Formula & Space group & Method & Result \\
\hline
V2CSe & P63/mmc & r²SCAN & small-sphere absorption in water over the 400–700 nm range 15 μm²/μm³; small-sphere absorption in water over the 700–1350 nm range 6.2 μm²/μm³ \\
Y$_{10}$RuAl$_{3}$ & P6$_{3}$/mmc, hexagonal & r²SCAN & small-sphere absorption in water over the 400–700 nm range 17 μm²/μm³; small-sphere absorption in water over the 700–1350 nm range 5.6 μm²/μm³ \\
La2NiPdZn4 & Amm2 & r²SCAN & V$_{zz}$ at the Ni nucleus 8.80 ×10²¹ V/m²; η$_{Q}$(Ni) 0.06; magnitude of e²qQ/h at the Ni site 34.5 MHz; highest-frequency Ni NQR line 17.3 MHz; V$_{zz}$ at the Pd nucleus 18.9 ×10²¹ V/m²; η$_{Q}$(Pd) 0.27 \\
HfTiON$_{2}$ & I4mm, tetragonal & r2SCAN shifted to the HSE06 gap & computed E$_{onset}$ − E$_{g}$ 0.40 eV; threshold energy for direct absorption of 10 per micrometer 2.81 eV; direct contribution to the absorption coefficient at 589 nm 0.00 per μm; ideal solar cell efficiency for a 0.5 μm thick absorber with direct absorption only 9.6 % \\
KAgMnBr$_{6}$ & P312, trigonal & r2SCAN+U+rVV10 & number of electrons in occupied 3p states per K atom 6.0; occupied K 3p band centre relative to the VBM -12.29 eV; number of electrons in occupied 4d states per Ag atom 9.5; occupied Ag 4d band centre relative to the VBM -3.87 eV; number of electrons in occupied 3d states per Mn atom 5.2; occupied Mn 3d band centre relative to the VBM -3.26 eV \\
nickel triphosphide & Im-3, cubic & r²SCAN & imaginary part of the dielectric constant due to interband transitions at 0.5 eV 54; imaginary part of the dielectric constant due to interband transitions at 0.75 eV 30; imaginary part of the dielectric constant due to interband transitions at 1 eV 21; imaginary part of the dielectric constant due to interband transitions at 1.25 eV 16; imaginary part of the dielectric constant due to interband transitions at 1.5 eV 14; imaginary part of the dielectric constant due to interband transitions at 2 eV 15 \\
La$_{3}$WC$_{3}$ & Cmcm, orthorhombic & r²SCAN & bare Drude plasma energy 2.30 eV; lowest of the three principal unscreened plasma energies 1.33 eV; lowest plasmon excitation energy 11.99 eV; total solar absorptance of an opaque surface 58 %; T$_{vis}$ of a 10 nm film 34 %; hyperbolic bandwidth 0.24 eV \\
NaTlBeF$_{4}$ & P2$_{1}$/m, monoclinic & r2SCAN+rVV10 & number of electrons in occupied 6s states per Tl atom 1.8; occupied Tl 6s band centre relative to the VBM -1.50 eV; number of electrons in occupied 6p states per Tl atom 0.4; occupied Tl 6p band centre relative to the VBM -2.99 eV; number of electrons in occupied 2p states per F atom 5.7; occupied F 2p band centre relative to the VBM -2.63 eV \\